{"formula": "CoNiGe2Si2", "sg": "R-3m", "xc": "LDA", "average volume per atom [Å^3/atom]": 14}
{"formula": "WMoS4", "case": "sheet, +1.5% biaxial strain in its plane", "xc": "TPSS", "electron affinity (EA) [eV]": 4.3}
{"formula": "normal spinel copper(II) gallate", "xc": "MS2", "remark": "not the ground state", "total magnetic moment per atom [μB/atom]": 0.0}
{"formula": "B20 RuGe", "case": "+2% biaxial strain in the (111) plane, other dimensions held", "xc": "SevenNet-0 (machine-learned potential)", "energy difference ΔE with respect to the unstrained lattice [meV per atom]": 10.54, "average in-plane stress (σ_xx + σ_yy)/2 (tensile > 0) [GPa]": 5.820}
{"formula": "CeLaFe2Pb2", "sg": "P4mm", "xc": "PW91", "remark": "doubtful", "total magnetic moment per atom [μB/atom]": 0.5}
{"formula": "orthorhombic PbSrZr2O6", "sg": "Cmmm, No. 65", "xc": "PBEsol", "E_form [eV per atom]": -2.9}
{"formula": "tetragonal Sr2RuNbO6", "sg": "P4/mmm, No. 123", "xc": "SevenNet-0 (machine-learned potential)", "elastic tensor component C44 [GPa]": 51.47}
{"formula": "rhombohedral HgGaTe2", "sg": "R-3m, No. 166", "case": "on the lattice of InGaTe2", "xc": "PBEsol", "remark": "doubtful", "mean density of states in a window of roughly ±0.2 eV centred on E_F [states/eV per atom]": 0.250}
{"formula": "In6GeSSe4", "case": "2D slab", "xc": "LDA", "remark": "doubtful", "E_vac − E_F [eV]": 4.7}
{"formula": "orthorhombic TiNiGe", "sg": "Pnma, No. 62", "case": "+1.2% biaxial strain in the (010) plane", "xc": "PBE", "theoretical band gap E_g [eV]": 0.0}
{"formula": "trigonal ordered Ga0.5Sc0.5N", "sg": "P3m1, No. 156", "xc": "GW (G₀W₀@PBE)", "theoretical band gap E_g [eV]": 2.9}
{"formula": "Pb2BiNbO6", "sg": "Amm2", "xc": "r²SCAN+rVV10", "hole conductivity effective mass (directional harmonic mean) [m0]": 0.630}
{"formula": "monoclinic LaYNb2O8", "sg": "C2, No. 5", "case": "+1.12% shear strain between [001] and [010]", "xc": "optB88-vdW", "remark": "doubtful", "hole conductivity effective mass (directional harmonic mean) [m0]": 1.786}
{"formula": "orthorhombic GdFe8AsP4", "sg": "Pmmn, No. 59", "xc": "PBE+U", "E_form [eV per atom]": -0.6}
{"formula": "cubic Cs2LiSbI6", "sg": "Fm-3m, No. 225", "case": "+0.75% biaxial strain in the (001) plane", "xc": "PBEsol", "remark": "doubtful", "hole conductivity effective mass (directional harmonic mean) [m0]": 0.840}
{"formula": "BeCd3Zn2S6", "sg": "P3m1", "xc": "PBEsol", "theoretical band gap E_g [eV]": 1.4}
{"formula": "monoclinic TiSiN2O", "sg": "P21, No. 4", "case": "+3% biaxial strain in the (001) plane", "xc": "r2SCAN", "first-shell Si bond distance (max.) [Å]": 1.752, "strain perpendicular to the (001) plane [%]": -2.959}
{"formula": "tetragonal Tm4Zr5Ni2P4", "sg": "P4/mbm, No. 127", "xc": "PBE", "a-axis lattice constant [Å]": 12.36, "cell length c [Å]": 3.766}
{"formula": "hcp copper", "xc": "GFN1-xTB (tight binding)", "lowest optical phonon frequency at Γ (imaginary shown as negative) [cm⁻¹]": 65.79}
{"formula": "orthorhombic SrHf7", "sg": "Pmm2, No. 25", "case": "+2.25% biaxial strain in the (001) plane, other dimensions held", "xc": "PBEsol", "nearest-neighbor distance averaged over all atoms [Å]": 3.130, "distance from hafnium to the closest atom in its first coordination shell [Å]": 3.054, "first-shell Hf bond distance (max.) [Å]": 3.412}
{"formula": "tetragonal Cd2ZnS2Se", "sg": "I-4m2, No. 119", "xc": "r2SCAN", "average volume per atom [Å^3/atom]": 24}
{"formula": "tetragonal CeAg2Si2", "sg": "I4/mmm, No. 139", "xc": "PBEsol", "theoretical band gap E_g [eV]": 0.0}
{"formula": "tetragonal La2WO6", "sg": "I-42m, No. 121", "case": "+2% biaxial strain in the (001) plane", "xc": "HSE06@PBE", "theoretical E_g^dir [eV]": 6.055}
{"formula": "spinel MgGa2O4", "sg": "Fd-3m", "xc": "PBE", "E_form [eV per atom]": -2.1}
{"formula": "hexagonal VHI", "sg": "P63/mmc, No. 194", "case": "at 4 GPa", "xc": "LDA", "total magnetic moment per atom [μB/atom]": 1.0}
{"formula": "La2Ru6SiGe3", "sg": "P-6m2", "case": "-1.2% biaxial strain in the (0001) plane", "xc": "PBEsol", "remark": "doubtful", "energy difference ΔE with respect to the unstrained lattice [meV per atom]": 4.472}
{"formula": "monoclinic GeSi2O6", "sg": "C2, No. 5", "xc": "LDA", "remark": "doubtful", "hole conductivity effective mass (directional harmonic mean) [m0]": 3.422}
{"formula": "SnSi2", "sg": "Cm", "case": "+2.4% uniaxial strain along [100]", "xc": "PBEsol", "average volume per atom [Å^3/atom]": 25}
{"formula": "orthorhombic In5Al2NAs6", "sg": "Imm2, No. 44", "xc": "PBE", "E_form [eV per atom]": -0.2}
{"formula": "beta-CdH2O2", "xc": "LDA", "conduction-band effective mass [m0]": 0.31}
{"formula": "rhombohedral Os6GeAs", "sg": "R-3m, No. 166", "xc": "PBEsol", "ρ [g/cc]": 18.48, "nearest-neighbor distance averaged over all atoms [Å]": 2.519, "a-axis lattice constant [Å]": 4.299, "cell length c [Å]": 21.71, "mean first-shell distance ⟨R⟩ for the Os site [Å]": 2.775}
{"formula": "rhombohedral BiGaO3", "sg": "R-3c, No. 167", "xc": "PBEsol", "theoretical E_g^dir [eV]": 2.525}